With HSE06, we obtain for C on O's site next to Ta on Hf's site in monoclinic HfO2 [P21/c] (charge +2, spin 1/2, on the O site with 3 Hf at a mean 2.08 Å, about C1 symmetry, nucleus: O with 1 Ta at 2.01 Å and 2 Hf at 2.11 to 2.20 Å, 2.6 Å from the atom with the most spin) a net p spin on the atom (in its PAW sphere) of 0.041 electrons.
Calculations on a Sr substitutional on Hf paired with a Sc substitutional on Hf (Sr_Hf–Sc_Hf) in hafnium zirconate [Pc, monoclinic] (polar orthorhombic phase, Hf and Zr in alternate (001) planes, charge 0, spin 1/2, about C1 symmetry, nucleus: O with 1 O at 2.08 Å, 1 Hf at 2.10 Å, 1 Zr at 2.12 Å and 1 Sr at 2.32 Å, with the most spin) with HSE06 (remark: a lower, rearranged state exists) yield a net p spin on the atom (in its PAW sphere) of 0.521 electrons.